DFT results

| crystal | symmetry | case | functional | remark | surface energy [J/m2] |
|---|---|---|---|---|---|
| Sr4N2Cl5(011) slab | #71 | - | r²SCAN+rVV10 | - | 0.38 |
| SrCd2P2 | P-3m1 | (0001) surface | r2SCAN | - | 0.54 |
| BaMn2O4 | Pbcn | (011) surface | r2SCAN | - | 0.56 |
| Co2Ge3(11-1) slab | #15 | - | r2SCAN | - | 1.07 |
| Sc2PbTe4(100) slab | #12 | - | r²SCAN+rVV10 | may be polar | 0.60 |
| Al3Zr5C(0001) slab | #193 | - | r2SCAN | - | 1.93 |
| Co8Zr3Mg(02-21) slab | #160 | - | r2SCAN | - | 2.35 |
| Mg2Si2Sb3P(201) slab | #5 | - | r2SCAN | may be polar | 0.70 |
| In7AlP8 | F-43m | (311) surface | r²SCAN+rVV10 | - | 1.05 |
| Y2Sr3Ge3O12(211) slab | #230 | - | r2SCAN | may be polar | 1.66 |
| Nb8Fe | Fmmm | (100) surface | r²SCAN+rVV10 | - | 2.53 |
| NiMg7O8(201) slab | #123 | - | r²SCAN+U | - | 1.49 |